DFT results

r2SCAN+rVV10 gives a surface Zn atom (bonded to 3 O, and to N of the adsorbate; 1.1 Å below the adsorbate-free surface's top heavy atom) beside reacted ZrCp(NMe2)3 (split into C9H17N2Zr (on O and Zn) and C2H6N (on Ga)) on bare a-InGaZnO4 (surface coverage 0.86 nm⁻²) (remark: one small patch, and a learned potential made the glass; other products may be lower) a minimum bond distance r_min(Zn–O) of 1.88 Å, a d_max(Zn–O) of 2.14 Å and an interatomic distance of the Zn-N bond (substrate to adsorbate) of 2.13 Å.
r2SCAN+rVV10 gives a surface Zn atom (bonded to 4 O; 1.3 Å below the adsorbate-free surface's top heavy atom; one of 2 alike) beside reacted HBr (split into Br (on Zn) and H (on O)) on (0001)-oriented wurtzite-phase ZnO, surface-hydroxylated to 5.6 bridging OH groups/nm² (surface coverage 0.92 nm⁻²) (remark: the slab has an unscreened polarization field; other products may be lower) a minimum bond distance r_min(Zn–O) of 1.94 Å and a d_max(Zn–O) of 2.09 Å.